Calculated properties

We ran r2SCAN on a Li atom occupying an In lattice site (LiIn) in IGZO (ZnInGaO$_4$) [R3m] (ordered structure, -2 charge state) (remark: rough, as an atom is too loosely held to be harmonic) and found that its on-site force constant of Li (softest direction) is 1.4 eV/Å², its on-site force constant of Li (intermediate direction) is 2.2 eV/Å² and its on-site force constant of Li (stiffest direction) is 2.2 eV/Å².

When the fourth transition state in the aqueous cleavage of the Sn-O bond of Sn(OH)3-OSn(OH)3 (a cluster model of SnO2) by HF2⁻ (1 further explicit water, etchant at 1 mol/L, a path on which the metal first binds the new group; at this point: Sn-O breaks) is calculated with ωB97M-V/SMD//B3LYP-D4, the Sn-O Wiberg bond order (bond to the leaving group) is 0.05, the intrinsic atomic orbital charge on the central Sn is 2.03 e and the intrinsic atomic orbital charge on the leaving O is -0.92 e.

When the reaction O-H* + O-TaCl4* → (O)2TaCl3* + HCl (later ligand exchange; following O-H* + TaCl5 → O-TaCl4* + HCl; the grafted Ta is bonded to one O and one OH of the surface) on OH-covered a-SiO$_2$ with 4.1 OH nm⁻² (periodic surface cell, 1.45 nm²) is calculated with ωB97M-V//r²SCAN+rVV10 (remark: not checked against measurements; one patch of a glass that a learned potential made), the reaction energy (to the separated products) is 0.83 eV, the reaction energy (to the separated products, at the best site found) is 0.66 eV, the reaction energy (to the adsorbed products, before desorption) is 0.40 eV and the desorption energy of the gaseous product is 0.43 eV.

When the gas-phase dissociative ionization e⁻ + MoCl2(OMe) → MoCl2⁺ + OCH3 + 2 e⁻ is calculated with ωB97M-V//ωB97X-D3(BJ) (remark: not checked against measurements), the thermochemical threshold energy at 0 K is 12.48 eV.

We ran r²SCAN+rVV10 on the V_W vacancy in freestanding 1L-WS$_2$ (2H phase) at biaxial strain ε = +2% (tensile) and found that its most stable charge with Fermi level in mid gap is 0.00 e.

When 2,2,6,6-tetramethyl-3,5-heptanedione (enol) adsorbed on bare (100) face of TiN (1.78 nm² periodic slab, gas held at 10 Pa) is calculated with transition-state theory on rev-vdW-DF2//r²SCAN+rVV10 (remark: not checked against measurements), the log10 of the equilibrium fractional coverage by the intact molecule, ignoring reactions (250 °C) is 0.0.

We ran PW6B95-D3(BJ)//ωB97X-D3(BJ) on the gas-phase abstraction Si(CH3)3(N(CH3)2) + H → Si(CH3)3(N(CH2)(CH3)) + H2 (remark: the same calculation in ωB97M-V missed its lab check on activation energies) and found that its activation enthalpy at 298 K (from separated reactants, doublet path) is -1.2 kJ/mol.

When the surface reaction CH$_3$C(C)CH_ads → CH$_3$CC_ads + CH_ads over Ni(111) is calculated with RPBE//rev-vdW-DF2 (remark: not checked against measurements), the reaction energy (each species adsorbed separately) is 0.04 eV.